Simulation summary

CdSnO₂ (Imma) / PBE+D3(BJ) / E_f -1.05 eV per atom
FeCo2Ni (R-3m) / DFT-PBE / E_f 0.04 eV per atom
InGaAlAs₃ (Imm2) / DFT (LDA) / E_f -0.33 eV per atom
ScAgSe₂ (R3m) / DFT (LDA) (remark: doubtful: it includes the strain energy of another functional's geometry) / E_f -1.07 eV per atom
rock-salt ZrN (Fm3̄m) / DFT (LDA) (remark: doubtful: it includes the strain energy of another functional's geometry) / E_f -2.20 eV per atom [expt.: formation enthalpy = -365.3 kJ/mol (298.15 K)]
BaMn₄Sb₁₂ (Im3̄) / DFT-PBE / E_f -0.13 eV per atom
Mg4SSe2Te (Pm) / PET-OMat-S+D3(BJ) (machine-learned potential) / E_f -1.18 eV per atom
Ca4PSbO (Amm2), Amm2 order with 67% unlike pairs / DFT-PBEsol / E_f -1.69 eV per atom
Nb4WSi (P4/mcc) / MACE-MPA-0 (machine-learned potential) / E_f -0.13 eV per atom
AuO₂ (I4₁/amd) / MACE-MPA-0 (machine-learned potential) / E_f 0.13 eV per atom
InAgO (P4/mmm) / SevenNet-0 (machine-learned potential) (remark: doubtful: it relaxed to a cell whose proportions differ from the given one's by over 8%) / E_f -0.34 eV per atom
LiBiHf2O6 (P4/mmm) / DFT-PBEsol (remark: doubtful: it includes the strain energy of another functional's geometry) / E_f -2.68 eV per atom
ZrNb₅ (P2/m) / MACE-MPA-0 (machine-learned potential) / E_f 0.03 eV per atom
WCrB8 (C2/m) / DFT-PBEsol (remark: doubtful: it includes the strain energy of another functional's geometry) / E_f -0.23 eV per atom
ReTcO₆ (P4/mmm) / optB88-vdW / E_f -1.78 eV per atom
MgZnSi₂Sb₄ (I4̄) / MACE-MPA-0 (machine-learned potential) / E_f 0.01 eV per atom
RuIrCuPt (P4mm) / RPBE / E_f -0.03 eV per atom
AgCuTl₂S₄ (I4̄) / MACE-MPA-0 (machine-learned potential) / E_f -0.19 eV per atom
AlB3N2P2 (Pmm2) / PBEsol+D3(BJ) / E_f -0.19 eV per atom
VNiAu (Imm2) / rSCAN (remark: doubtful: it includes the strain energy of another functional's geometry) / E_f -0.06 eV per atom
39R-SiC / PET-MAD-S 1.6 (machine-learned potential) / E_f -0.34 eV per atom [expt.: SiC (phase not stated): formation enthalpy = -65.3 kJ/mol (298 K)]
Rb2PbCl6 (Fm-3m) / PET-OMAD-S (machine-learned potential) / E_f -1.34 eV per atom [expt.: formation enthalpy = -1293 kJ/mol (single crystal, 298 K)]
Mg₂CdSn₂S₅ (I4/mmm) / PET-OMat-S (machine-learned potential) / E_f -0.78 eV per atom
Rb₃TaO₈ (I4̄2m) / DFT (r2SCAN) / E_f -1.60 eV per atom
Ag₄Cl₃Br (P4/mmm) / TPSS (remark: doubtful: it includes the strain energy of another functional's geometry) / E_f -0.25 eV per atom
Al₅As₄Sb (Cm) / PBE+D3 / E_f -0.42 eV per atom
MgSnO₂ (P4/nmm) / MACE-MPA-0 (machine-learned potential) (remark: doubtful: it includes the strain energy of another functional's geometry) / E_f -1.95 eV per atom
Ni₄GeSi₃ (R3) / revPBE / E_f -0.30 eV per atom
Ga₂AlAs₃ (Cc) / DFT (LDA) (remark: doubtful: it includes the strain energy of another functional's geometry) / E_f -0.38 eV per atom
SnMoS3Se (P3m1) / rev-vdW-DF2 / E_f -0.43 eV per atom
BaHf₃O₆ (P4/mmm) / DFT-PBE / E_f -2.70 eV per atom
MgSnO₃ (I4/mcm) / DFT-PBE / E_f -1.67 eV per atom